Simulation summary

## an extra Ca atom in amorphous SiOₓ with x = 1.5, mean over cells' lowest sites
r2SCAN results
remark: not checked against measurements; the glass is a bond-switching model; charge or spin leaves the guest in some cells
charge-state transition level (0/+) referenced to the VBM: 1.82 eV

## Cu on Pt's site in free-standing monolayer 1T-PtSe2
dielectric-dependent range-separated hybrid r2SCAN results
remark: such values missed their lab check
charge-state transition level (0/+) referenced to the VBM: 0.26 eV
charge-state transition level (0/+) under the CBM: 2.21 eV
defect level ε(+1/0) with respect to the vacuum level: -6.18 eV
charge-state transition level (-/0) referenced to the VBM: 1.35 eV
charge-state transition level (-/0) under the CBM: 1.13 eV
defect level ε(0/-1) with respect to the vacuum level: -5.10 eV